crystal, system, functional, remark, result
Al/Ni-terminated NiAl(110) with one Ni atom 0.2 Å below the surface replaced by Sc, Sc does not stay on-site when relaxed, rev-vdW-DF2, this method missed its lab check on pure metals, "reaction energy for substituting Sc for Ni, consuming solid Sc and forming ferromagnetic solid Ni 0.40 eV; E_seg (vs. equivalent site 4.2 Å deep, negative when this site is preferred) -1.48 eV"
a single Cu adatom on one layer of pseudomorphic Rh on Ir(111), -, r²SCAN+rVV10, not checked against measurements; the program warned about an electronic state; the added element's arrangement is assumed, adatom migration barrier for hopping in the most favourable direction 0.128 eV